DFT results

Calculations on Al3 In2 Ni1 Y3 in P$\bar{6}$2m with TM yield a D(E) averaged from about 0.2 eV below to about 0.2 eV above E$_{F}$ of 0.347 states/eV per atom.
With DFT-LDA, we obtain for Ba2AuSi in R3m a D(E) averaged from about 0.2 eV below to about 0.2 eV above E$_{F}$ of 0.689 states/eV per atom and a Fermi velocity averaged over the Fermi surface of 3.525 10⁵ m/s.
Calculations on Cu3 Ta1 Ti2 in P2/m with r2SCAN meta-GGA yield a D(E) averaged from about 0.2 eV below to about 0.2 eV above E$_{F}$ of 0.896 states/eV per atom, a Drude ħω_p (rms average over x, y and z) of 5.146 eV and a product of resistivity and electron mean free path, averaged over directions of 8.329 10⁻¹⁶ Ω m².
Calculations on Ba1 N1 Ni2 Si2 in I4/mmm with WC yield a D(E) averaged from about 0.2 eV below to about 0.2 eV above E$_{F}$ of 0.430 states/eV per atom.
With r2SCAN+rVV10, we obtain for Pt3Cu in I4/mmm a D(E) averaged from about 0.2 eV below to about 0.2 eV above E$_{F}$ of 1.180 states/eV per atom and a Fermi velocity averaged over the Fermi surface of 2.737 10⁵ m/s.
Calculations on Pt3 S2 Se3 Te1 in Cm (under uniaxial strain of -2% in the [010] direction) with rVV10 yield a D(E) averaged from about 0.2 eV below to about 0.2 eV above E$_{F}$ of 0.198 states/eV per atom, a strain-induced change in total energy of 2.920 meV/atom and a σ (uniaxial, tension positive) of -2.180 GPa.
With r2SCAN meta-GGA, we obtain for RuNiAgAl2 in I4mm (+2.25% biaxial strain in the (001) plane) (remark: doubtful: the average over energy may be far from the value at the Fermi level itself, and can even change the other way) a D(E) averaged from about 0.2 eV below to about 0.2 eV above E$_{F}$ of 0.387 states/eV per atom.
Calculations on Cu1 Hf3 Rh2 in P4/mmm with LAK yield a D(E) averaged from about 0.2 eV below to about 0.2 eV above E$_{F}$ of 0.685 states/eV per atom.
With HSEsol, we obtain for Ni4 Yb1 Zn1 in F$\bar{4}$3m (remark: doubtful) a D(E) averaged from about 0.2 eV below to about 0.2 eV above E$_{F}$ of 0.441 states/eV per atom and a spin polarisation of the electronic states near the Fermi level of -58.26 %.
Calculations on Ag1 In2 Sr1 in R3m with optB88-vdW yield a D(E) averaged from about 0.2 eV below to about 0.2 eV above E$_{F}$ of 0.424 states/eV per atom and a Fermi velocity averaged over the Fermi surface of 6.934 10⁵ m/s.
Calculations on Mn1 Mo1 N2 in P6$_{3}$/mmc with WC (remark: not the ground state) yield a D(E) averaged from about 0.2 eV below to about 0.2 eV above E$_{F}$ of 0.299 states/eV per atom, a spin polarisation of the electronic states near the Fermi level of 23.82 % and a largest on-site spin moment of 4.130 Bohr magnetons.
Calculations on Hf1 Nb5 in C2/m (-1.5% [100] uniaxial strain, lateral dimensions fixed) with r2SCAN meta-GGA yield a D(E) averaged from about 0.2 eV below to about 0.2 eV above E$_{F}$ of 1.395 states/eV per atom.
With HISS, we obtain for Al2 Li1 Pt1 in Fm$\bar{3}$m a D(E) averaged from about 0.2 eV below to about 0.2 eV above E$_{F}$ of 0.200 states/eV per atom and a Fermi velocity averaged over the Fermi surface of 11.90 10⁵ m/s.
With rev-vdW-DF2, we obtain for Mg1 Pd2 Pt2 in Immm a D(E) averaged from about 0.2 eV below to about 0.2 eV above E$_{F}$ of 1.010 states/eV per atom.
With HSE06 hybrid DFT, we obtain for Au1 Cu1 O4 Pb2 in P4/mmm (lattice parameters set to Ba$_{2}$CuAuO$_{4}$ values) a D(E) averaged from about 0.2 eV below to about 0.2 eV above E$_{F}$ of 0.402 states/eV per atom.
Calculations on Au1 Cu1 Mg1 Sn1 in F$\bar{4}$3m (lattice parameters set to MgNiCuSn values) with r2SCAN meta-GGA yield a D(E) averaged from about 0.2 eV below to about 0.2 eV above E$_{F}$ of 0.206 states/eV per atom, a Fermi velocity averaged over the Fermi surface of 10.72 10⁵ m/s, a Drude ħω_p (rms average over x, y and z) of 6.544 eV and a product of resistivity and electron mean free path, averaged over directions of 13.47 10⁻¹⁶ Ω m².
With PBEsol+SOC, we obtain for Gd2Mn2Si5Ge in Amm2 a D(E) averaged from about 0.2 eV below to about 0.2 eV above E$_{F}$ of 0.571 states/eV per atom, a largest on-site spin moment of 6.729 Bohr magnetons and a highest atom-resolved orbital moment m$_{L}$ in absolute value of 0.055 Bohr magnetons.
With TM, we obtain for Mo2 Pt1 Ti3 in P4/mmm (P = 6 GPa) a D(E) averaged from about 0.2 eV below to about 0.2 eV above E$_{F}$ of 0.975 states/eV per atom.
Calculations on Mg1 O1 Y3 in Pm$\bar{3}$m with HSE06 hybrid DFT yield a D(E) averaged from about 0.2 eV below to about 0.2 eV above E$_{F}$ of 0.379 states/eV per atom, a polycrystalline shear modulus in the Voigt-Reuss-Hill approximation of 54.43 GPa, a VRH Young's modulus of 131.1 GPa, a single-crystal elastic constant C11 of 131.9 GPa, a single-crystal elastic constant C12 of 44.82 GPa and a single-crystal elastic constant C44 of 63.20 GPa.
With r2SCAN+rVV10, we obtain for Co2 Ni1 Pt1 Ru2 in P4/mmm a D(E) averaged from about 0.2 eV below to about 0.2 eV above E$_{F}$ of 0.990 states/eV per atom, a spin polarisation of the electronic states near the Fermi level of 4.73 % and a largest on-site spin moment of 2.141 Bohr magnetons.
Calculations on Br2 Lu2 Pb1 in R$\bar{3}$m (lattice parameters set to Lu$_{2}$PbCl$_{2}$ values) with HSE06+D3(BJ) yield a D(E) averaged from about 0.2 eV below to about 0.2 eV above E$_{F}$ of 0.084 states/eV per atom.
With r2SCAN meta-GGA, we obtain for Al1 Cu3 Zn2 in Cmmm (lattice parameters set to Au$_{3}$Zn$_{2}$Al values) a D(E) averaged from about 0.2 eV below to about 0.2 eV above E$_{F}$ of 0.224 states/eV per atom.
Calculations on Ge1 Pt2 in I4/mmm with r2SCAN meta-GGA yield a D(E) averaged from about 0.2 eV below to about 0.2 eV above E$_{F}$ of 0.254 states/eV per atom and a Fermi velocity averaged over the Fermi surface of 10.85 10⁵ m/s.
Calculations on Y6Al2O in Fm-3m with SCAN+rVV10 (remark: doubtful: the average over energy may be far from the value at the Fermi level itself, and can even change the other way) yield a D(E) averaged from about 0.2 eV below to about 0.2 eV above E$_{F}$ of 0.843 states/eV per atom.
With DFT (PBEsol), we obtain for C11b Cr$_{2}$Al in I4/mmm a D(E) averaged from about 0.2 eV below to about 0.2 eV above E$_{F}$ of 0.858 states/eV per atom and a Fermi velocity averaged over the Fermi surface of 2.710 10⁵ m/s.
With DFT-LDA, we obtain for Mo1 Nb1 Te4 in P$\bar{6}$m2 a D(E) averaged from about 0.2 eV below to about 0.2 eV above E$_{F}$ of 0.577 states/eV per atom.
With HSE06 hybrid DFT, we obtain for Pt5InP in P4/mmm (on the lattice of Pt5AlP) a D(E) averaged from about 0.2 eV below to about 0.2 eV above E$_{F}$ of 0.112 states/eV per atom.
With DFT (PBEsol), we obtain for Mo2 P3 in P$\bar{6}$m2 a D(E) averaged from about 0.2 eV below to about 0.2 eV above E$_{F}$ of 0.236 states/eV per atom, a Drude ħω_p (rms average over x, y and z) of 2.907 eV, an ab-plane unscreened plasma frequency of 3.348 eV, a product of resistivity and electron mean free path, averaged over directions of 27.36 10⁻¹⁶ Ω m² and a product of resistivity and electron mean free path in the ab plane of 21.57 10⁻¹⁶ Ω m².
With WC, we obtain for BaNiSi2 in R3m a D(E) averaged from about 0.2 eV below to about 0.2 eV above E$_{F}$ of 0.424 states/eV per atom and a Fermi velocity averaged over the Fermi surface of 4.310 10⁵ m/s.
With DFT-LDA, we obtain for Ge1 Pd1 Ti1 in P$\bar{6}$2m a D(E) averaged from about 0.2 eV below to about 0.2 eV above E$_{F}$ of 0.564 states/eV per atom.
With LAK, we obtain for Cu2 Ge1 Se2 Te2 Zn1 in Fmm2 a D(E) averaged from about 0.2 eV below to about 0.2 eV above E$_{F}$ of 0.044 states/eV per atom.
Calculations on Al3 Cu3 Nb1 Ta1 in P4mm with r2SCAN meta-GGA yield a D(E) averaged from about 0.2 eV below to about 0.2 eV above E$_{F}$ of 0.477 states/eV per atom.